Simulation summary

Ti₂NbAg₄Au₂In in P4/mmm
functional: r²SCAN with the coupling to phonons
γ (r2SCAN): 27.84 mJ/(mol K²)

CsTa₆S₈ in P6̄
functional: r²SCAN with the coupling to phonons
γ (r2SCAN): 6.57 mJ/(mol K²)

Mo₃C₂ in Fddd
functional: r²SCAN with the coupling to phonons
γ (r2SCAN): 12.76 mJ/(mol K²)

Tm₅Pb₂Ge₂ in Cmce
functional: r²SCAN with the coupling to phonons
γ (r2SCAN): 10.17 mJ/(mol K²)

antifluorite dirhodium phosphide
functional: r²SCAN with the coupling to phonons
γ (r2SCAN): 2.53 mJ/(mol K²)

Tm₅Pb₃Ge in C2/m
functional: r²SCAN with the coupling to phonons
γ (r2SCAN): 9.24 mJ/(mol K²)

Mg₂NiAl₃ in P6₃/mmc
functional: r²SCAN with the coupling to phonons
γ (r2SCAN): 5.38 mJ/(mol K²)

Na₄Cl in R3̄m
functional: r²SCAN with the coupling to phonons
γ (r2SCAN): 4.80 mJ/(mol K²)